## gas-phase reaction SiH3N(CH3)2 → SiH2N(CH3)2 + H
a collision-limit estimate on r2SCAN-D4//PBE0-D3(BJ) with Lindemann falloff results
remark: not checked against measurements
log10 of the upper-bound first-order rate constant (s⁻¹) at 300 °C under 100 Pa of N$_{2}$: -15.3